Simulation summary

compound & space group & case & method & result \\
\hline
Zr$_{6}$AlSi & P$\bar{6}$m2 & - & DFT-r2SCAN & energy of formation -0.34 eV/atom \\
Ta$_{2}$Co$_{6}$B & Fm$\bar{3}$m & no spin & WC & density of states within about 0.2 eV of the Fermi level 0.772 states/eV per atom \\